Task: estimate the r²SCAN result for an O atom (bonded to 1 In, 1 Ga and 2 Zn; 3.83 Å from the defect) at interstitial H (charge -1; as a hydroxyl; nearest metals In at 2.6 Å, Zn at 2.6 Å, Ga at 3.0 Å, Ga at 3.0 Å and Ga at 3.1 Å) in low-density amorphous InGaZnO4 (5.24 g/cm³) (remark: such values missed their lab check; a learned potential made the glass; metals trap two of the electrons, and in HSE06 such forms are almost never as stable as charge +1).
Answer: C_Q(¹⁷O) 1.62 MHz and EFG tensor asymmetry 0.64

Q: What does LAK on r2SCAN geometries give for an O atom (bonded to 3 Ga; 2.81 Å from the defect) at an O vacancy holding one H (charge +1; as H on metal; the missing O was bonded to 3 Ga; nearest metals Ga at 1.8 Å, Ga at 2.0 Å, Ga at 2.0 Å, Zn at 3.2 Å and Ga at 3.4 Å) in amorphous gallium-zinc oxide (5:1 Ga:Zn) (remark: such values missed their lab check; a learned potential made the glass; includes a lasting rearrangement of the glass)?
A: The C_Q(¹⁷O) is 4.94 MHz.

Q: What does r²SCAN give for an O atom (bonded to 1 In, 1 Ga and 1 Zn at 1.85 to 2.09 Å) in a-In–Ga–Zn–O with cation ratio In:Ga:Zn = 1:3:6 (pristine structure from quench run 1) (remark: such values missed their lab check; a learned potential made the glass)?
A: The C_Q(¹⁷O) is 4.17 MHz and the EFG tensor asymmetry is 0.71.

Task: estimate the HSE06 on r2SCAN geometries result for an O atom (bonded to 2 In and 1 Ga; to 3 In and 1 Ga without the defect; 2.78 Å from the defect) at interstitial H (charge -1; as H on metal; nearest metals In at 1.8 Å, In at 2.0 Å, Ga at 3.3 Å, Ga at 3.4 Å and Ga at 3.5 Å) in amorphous indium-gallium oxide (3:1 In:Ga) (remark: such values missed their lab check; a learned potential made the glass; usually not the lowest form at this charge; includes a lasting rearrangement of the glass).
Answer: C_Q(¹⁷O) -4.15 MHz